Computed values

compound & space group & system & method & bulk modulus [GPa] \\
\hline
cubic WAg$_3$ & #221 & - & SevenNet-0 (machine-learned potential) & 117 \\
cubic Ca$_8$Pt & #225 & - & DFT-PBEsol & 21 \\
monoclinic ordered Li$_{0.5}$Na$_{0.5}$BiS$_2$ & #10 & same cell size and shape as LiNaBi$_2$Se$_4$ & DFT-PBEsol & 25 \\
LaH2I & R-3m & - & vdW-DF2 & 28 \\
monoclinic Ag$_2$BiTlSe$_4$ & #12 & - & PET-OMat-S (machine-learned potential) & 55 \\
tetragonal CrZn & #129 & - & DFT (r2SCAN) & 160 \\
tetragonal Au$_4$Li$_4$Ge & #139 & - & MACE-MPA-0 (machine-learned potential) & 53 \\
rhombohedral Sc$_2$Rh$_4$ZnPb & #166 & - & DFT-PBEsol & 169 \\